DFT results

[G₀W₀@r²SCAN] orthorhombic distrontium germanide (Pnma), start: r²SCAN: min. Eg^dir (G0W0, r2SCAN start) = 0.88 eV, r2SCAN-based G0W0 direct–fundamental gap difference = 0.00 eV
[HSEsol] orthorhombic PbGa2Te2Se2 (Cccm): theoretical VBM–CBM gap = 1.76 eV
[r²SCAN+rVV10] Sc5Si3 (P63/mcm), (11-22) surface: E_vac − EF = 3.56 eV
[DFT-r2SCAN] orthorhombic LiCuCO3 (010) (Ibca): ionisation energy = 4.62 eV
[r²SCAN+rVV10] tetragonal Hf2Ag (312) (I4/mcm): E_vac − EF = 4.09 eV
[RPA on RPBE's orbitals, for r²SCAN's lowest face] tetragonal Ba2HfO4 (I4/mmm): RPA surface energy = 0.67 J/m^2
[DFT-HSE06] orthorhombic La2ZrO5 (Pnma): theoretical VBM–CBM gap = 5.55 eV
[r²SCAN+U+rVV10, without spin-orbit coupling, averaged at 300 K, over all directions] double perovskite Sr2NiUO6: mean hole effective mass mh* = 1.55 m_e
[DFT-r2SCAN] tetragonal CaCu9Ga2 (I41/amd): elastic shear modulus = 36 GPa, Young's modulus = 99 GPa
[DFT-r2SCAN] orthorhombic Sc3InO2 (Pmmn): surface energy γ of the lowest-energy face in its most stable termination = 1.06 J/m^2, work function of the most stable termination of the lowest-energy surface = 4.01 eV
[DFT-HSE06] hexagonal Li8CrO6 (P63cm): theoretical minimum direct band gap = 4.06 eV
[DFT-r2SCAN] tetragonal Ba2AgGa7 (P-4m2): enthalpy of formation = -0.46 eV atom⁻¹
[DFT-r2SCAN] NbAs (Fm-3m), no spin: enthalpy of formation = -0.34 eV atom⁻¹
[DFT-r2SCAN] Li2CdZnP2 (R3m), (0001) surface (remark: may be polar): surface energy γ = 0.68 J/m^2
[HSE06 with spin-orbit coupling] orthorhombic ordered BiTe0.5S2.5 (Cmcm): difference between the direct and fundamental band gaps (HSE06+SOC) = 0.10 eV, SOC-induced band gap narrowing (HSE06) = 0.06 eV
[DFT-r2SCAN] SrHfSb2 (R-3m): bulk elastic modulus = 57 GPa